Simulation summary

We ran HSE06 hybrid DFT on a bismuth-on-magnesium substitution in MgSe4Zn3 in P-43m (alloy with an ordered atomic arrangement) (remark: a further charge may be stable) and found that its minimum stable charge state is 0.00 e.

When a hydrogen-on-phosphorus substitution in Al3GaP4 in P-43m (alloy with an ordered atomic arrangement) is calculated with r²SCAN with HSE06 band edges (remark: a charge may not be stable), the minimum stable charge state is -2 e.